Simulation summary

1. Nb6TaP7 in P-6m2, neutral missing phosphorus atom (V_{P}) (site 1 of 4), 42-atom host supercell: PBE mean outward shift of the defect site's first shell of neighbours -0.009 Å, largest shift of a host atom 0.047 Å
2. Mo3W in P4/mmm: PBEsol volume 15.4 Å³ per atom
3. NbTaP2 in Imm2, neutral phosphorus self-interstitial (P_{i}), 32-atom host supercell: PBEsol density of states within about 0.4 eV of the Fermi level 0.325 states/eV per atom
4. SnGeSi14 in Amm2: r2SCAN (remark: doubtful: it includes the strain energy of another functional's geometry) formation energy 0.05 eV per atom